First-principles data

glassy InGaZnO4, In atom (with a share of the trapped electrons; neighbours O at 2.16, 2.17, 2.19 and 2.23 Å; nearest metal In at 2.81 Å; 1.52 Å from the defect) at an O vacancy (charge 0; the missing O was bonded to 3 In and 1 Zn; nearest metals In at 1.5 Å, In at 2.0 Å, In at 2.4 Å, Zn at 2.5 Å and Zn at 3.1 Å) by HSE06 on r²SCAN geometries (remark: such values missed their lab check, which had only other elements; a learned potential made the glass; the sign means little, as η is near 1) → C_Q(¹¹⁵In) -110 MHz, asymmetry ηQ of the quadrupole coupling tensor 0.90